With r2SCAN meta-GGA, we obtain for the (11-20) surface of SrZrO2 (space group R3m) (7.3 Å film) a surface energy per unit area of 0.52 J/m².